Calculated properties

According to r2SCAN+rVV10, NaScI3 (P6_322) has a density of 4.28 g/cm³, an energy above competing phases of 43 meV/atom, a cohesive energy of 3.27 eV/atom and a states at Fermi level of 0.41 per eV per atom.